pyrite-type CdSe₂ in Pa-3
functional: HSE06 hybrid DFT
magnetic moment per atom: 0.00 μB/atom

NaCa₃Y₄Ir₁₆ in P-43m
functional: r2SCAN meta-GGA
remark: the magnetic order is undecided
magnetic moment per atom: 0.07 μB/atom

defect chalcopyrite mercury thiogallate
functional: r2SCAN+rVV10
magnetic moment per atom: 0.00 μB/atom

wurtz-kesterite Ag₂ZnSiS₄
functional: r2SCAN+rVV10
magnetic moment per atom: 0.00 μB/atom

Sb₂OSeS in C2/m
functional: HSE06+D3
magnetic moment per atom: 0.00 μB/atom

Rh₂WO₆ in P312
functional: r2SCAN+U
magnetic moment per atom: 0.00 μB/atom

CrCd₃Al₂₈Sb₃₂ in P-43m
functional: r2SCAN+rVV10
magnetic moment per atom: 0.00 μB/atom

NaZnSnSb in P6₁
functional: r2SCAN meta-GGA
magnetic moment per atom: 0.00 μB/atom

La₂O₂Te₃I₂ in P-3m1
functional: r2SCAN+rVV10
magnetic moment per atom: 0.00 μB/atom

CrTiO₃ in Cc
functional: r2SCAN+U
magnetic moment per atom: 0.40 μB/atom

ThFeCo₃Sn₃Sb₉ in R3
functional: r2SCAN+rVV10
magnetic moment per atom: 0.00 μB/atom

HgZn₃O₄ in Pmn2₁
functional: r2SCAN meta-GGA
magnetic moment per atom: 0.00 μB/atom

Sr₂GeAs₄ in I-42d
functional: r2SCAN+rVV10
magnetic moment per atom: 0.00 μB/atom

Ga₂PSe in P6₃/mmc
functional: r2SCAN+rVV10
magnetic moment per atom: 0.00 μB/atom

Nb₄MoBe₂Si in I4/mcm
functional: r2SCAN meta-GGA
magnetic moment per atom: 0.00 μB/atom

Li2Ni6RhH9 in Immm
functional: r2SCAN meta-GGA
remark: the magnetic order is undecided
magnetic moment per atom: 0.00 μB/atom